{"formula": "wurtzite AlN with Mg on 8.33% of the cation sites and Ge on 8.33% of the cation sites", "case": "stress-free, one quasi-random Al40Mg4Ge4N48 cell, single domain", "xc": "DFT-LDA", "remark": "the same calculation in r2SCAN+rVV10 missed its lab check", "piezoelectric coefficient d33 [pm/V]": 6.2, "piezoelectric coefficient d31 [pm/V]": -2.6, "piezoelectric coefficient d15 [pm/V]": -3.5, "effective piezoelectric coefficient d33,f of a clamped film along c [pm/V]": 4.59}
{"formula": "wurtzite ZnO co-doped with Li (16.7% of cation sites) and B (16.7% of cation sites)", "case": "σ = 0, monodomain, single SQS configuration, Zn32Li8B8O48", "xc": "DFT-LDA", "remark": "the same calculation in r2SCAN+rVV10 missed its lab check", "piezoelectric coefficient d33 [pm/V]": 14.1, "piezoelectric coefficient d31 [pm/V]": -6.3, "piezoelectric coefficient d15 [pm/V]": -9.9, "effective piezoelectric coefficient d33,f of a clamped film along c [pm/V]": 7.57}
{"formula": "wurtzite Zn0.67Mg0.33O with 8.33% Li on the cation sublattice compensated by V_O on 4.17% of O sites", "case": "σ = 0, monodomain, single SQS configuration, Zn28Mg16Li4O46", "xc": "GGA-PBEsol", "remark": "the same calculation in r2SCAN+rVV10 missed its lab check", "piezoelectric coefficient d33 [pm/V]": 16.9, "piezoelectric coefficient d31 [pm/V]": -7.5, "piezoelectric coefficient d15 [pm/V]": -11.7, "effective piezoelectric coefficient d33,f of a clamped film along c [pm/V]": 8.70}
{"formula": "wurtzite AlN co-doped with Mg (12.5% of cation sites) and Si (12.5% of cation sites)", "case": "σ = 0, monodomain, single SQS configuration, Al36Mg6Si6N48", "xc": "r2SCAN+rVV10", "remark": "this method missed its lab check", "piezoelectric coefficient d33 [pm/V]": 5.6, "piezoelectric coefficient d31 [pm/V]": -2.3, "piezoelectric coefficient d15 [pm/V]": -2.7, "effective piezoelectric coefficient d33,f of a clamped film along c [pm/V]": 4.20}
{"formula": "polar orthorhombic (Pca21) ZrO2 with Sm on 12.5% of the cation sites and compensating vacancies on 3.12% of the O sites", "case": "fully relaxed (zero stress), one Zr28Sm4O62 SQS realization, single ferroelectric domain, Voigt axes 1 ∥ long lattice vector and 3 ∥ P counted from fluorite", "xc": "HSE", "remark": "not checked against measurements; a more distorted form of the stress-free polar phase is lower", "piezoelectric coefficient d33 [pm/V]": -1.1, "piezoelectric coefficient d31 [pm/V]": -1.1, "piezoelectric coefficient d32 [pm/V]": -2.0, "piezoelectric coefficient d15 [pm/V]": -0.9, "piezoelectric coefficient d24 [pm/V]": 10.6, "effective piezoelectric coefficient d33,f of a clamped film along c [pm/V]": -2.03}
{"formula": "wurtzite AlN with Zn on 4.17% of the cation sites and O on 4.17% of the anion sites", "case": "σ = 0, monodomain, single SQS configuration, Al46Zn2N46O2", "xc": "DFT-LDA", "remark": "the same calculation in r2SCAN+rVV10 missed its lab check", "piezoelectric coefficient d33 [pm/V]": 5.9, "piezoelectric coefficient d31 [pm/V]": -2.5, "piezoelectric coefficient d15 [pm/V]": -3.3, "effective piezoelectric coefficient d33,f of a clamped film along c [pm/V]": 4.43}
{"formula": "wz-ZnO with Sn and compensating vacancies on 4.17% and 4.17% of the cation lattice sites, respectively", "case": "σ = 0, monodomain, single SQS configuration, Zn44Sn2O48", "xc": "GGA-PBEsol", "remark": "the same calculation in r2SCAN+rVV10 missed its lab check; the gap is narrow, which makes responses unsure", "piezoelectric coefficient d33 [pm/V]": 23.5, "piezoelectric coefficient d31 [pm/V]": -8.9, "piezoelectric coefficient d15 [pm/V]": -12.3, "effective piezoelectric coefficient d33,f of a clamped film along c [pm/V]": 13.19}
{"formula": "wurtzite AlN co-doped with Zn (8.33% of cation sites) and Ge (8.33% of cation sites)", "case": "σ = 0, monodomain, single SQS configuration, Al40Zn4Ge4N48", "xc": "r²SCAN", "remark": "the same calculation in r2SCAN+rVV10 missed its lab check", "piezoelectric coefficient d33 [pm/V]": 4.6, "piezoelectric coefficient d31 [pm/V]": -1.9, "piezoelectric coefficient d15 [pm/V]": -2.7, "effective piezoelectric coefficient d33,f of a clamped film along c [pm/V]": 3.51}